Calculated properties

| Formula | Case | Method | Calculated band gap [eV] |
|---|---|---|---|
| SnZrTeSSe2 | free-standing 2D crystal | PBE | 0.00 |